Calculated properties

When interstitial H in C (Fd-3m) (charge +1, C1 but nearly C2 symmetry, atom: the defect's H, with 2 C as neighbours) is calculated with DFT (r2SCAN), the C–H–C bond angle is 131 deg.